Calculated properties

Within LDA, Fe substituting for Ge (6-fold site) in titanite-type CaGe2O5 (C2/c) (1 in 8) is found to have a net spin magnetisation per cell of 4 μB and a highest spin moment of any atom of 3.037 μB.
Within r²SCAN, a Zn substitutional on In in wolframite-type indium orthovanadate (substituted fraction x = 1/4) is found to have a net spin magnetisation per cell of 1 μB and a highest spin moment of any atom of 0.155 μB.
Within r²SCAN, a Sb substitutional on Mg in Mg2PN3 (Cmc21) (with 12.5% antimony) is found to have a net spin magnetisation per cell of 1 μB and a highest spin moment of any atom of 0.180 μB.
Within PBEsol, a Ni substitutional on W in barium tungsten oxide (BaWO4) (C2/c) (substituted fraction x = 1/4) is found to have a net spin magnetisation per cell of 4 μB and a highest spin moment of any atom of 1.474 μB.
A Cl substitutional on O (site 4 of 6) in Ca2LaRuO6 (Pc) (substituted fraction x = 1/24) was studied in AM05 (remark: not the ground state), where its net spin magnetisation per cell equals 11 μB and its highest spin moment of any atom equals 1.827 μB.
Within r2SCAN+D4, a Cl substitutional on Si (site 1 of 3) in orthorhombic barium silicide (with 6.25% chlorine) is found to have a net spin magnetisation per cell of 1 μB and a highest spin moment of any atom of 0.127 μB.
Fe substituting for Mg in wurtzite MgTe (P63mc) (1 in 24) was studied in r2SCAN+rVV10, where its net spin magnetisation per cell equals 4 μB and its highest spin moment of any atom equals 3.494 μB.
A Mo substitutional on Mg in magnesium metasilicate ilmenite (substituted fraction x = 1/8) was studied in EV93, where its net spin magnetisation per cell equals 2 μB and its highest spin moment of any atom equals 1.654 μB.
A neutral Mg vacancy (4-fold site) in Mg3BN3 (P4/mmm) (56-atom cell) was studied in EV93, where its net spin magnetisation per cell equals 2.001 μB and its highest spin moment of any atom equals 0.235 μB.
Within MGGAC, a Fe substitutional on Sn in Ag2CdSnSSe3 (Cm) (substituted fraction x = 1/4) is found to have a net spin magnetisation per cell of 4.022 μB and a highest spin moment of any atom of 3.718 μB.
Within PBEsol+SOC, a S substitutional on Br (next to 2 Be) in CsBeBr3 (Cmc21) (substituted fraction x = 1/18) is found to have a net spin magnetisation per cell of 0.995 μB, a highest spin moment of any atom of 0.433 μB and a maximum absolute local orbital moment of 0.009 μB.
Ni6V6O19Cl2 (P1) (close pair) was studied in PBEsol, where its net spin magnetisation per cell equals 10 μB and its highest spin moment of any atom equals 1.446 μB.
A Mg substitutional on Na in NaAgF4 (Fmmm) (substituted fraction x = 1/4) was studied in MVS, where its net spin magnetisation per cell equals 1.001 μB and its highest spin moment of any atom equals 0.209 μB.
I substituting for S (site 1 of 7) in Hf3ZrS7Se (P3m1) (1 in 28) was studied in r²SCAN (remark: doubtful), where its net spin magnetisation per cell equals 0.124 μB and its highest spin moment of any atom equals 0.020 μB.
Within r2SCAN+D3(BJ), a Te substitutional on Br in Cs2PtCl2Br2 (Pmm2) (substituted fraction x = 1/8) is found to have a net spin magnetisation per cell of 1 μB and a highest spin moment of any atom of 0.338 μB.
Within r2SCAN+rVV10, an As substitutional on Se (next to 1 Cu and 3 Mn) in NaCuMnSe2 (Cm) (substituted fraction x = 1/12) (remark: doubtful: the moment doesn't fit the electron count, so bands are partly filled on this k-mesh) is found to have a net spin magnetisation per cell of 0.557 μB and a highest spin moment of any atom of 4.268 μB.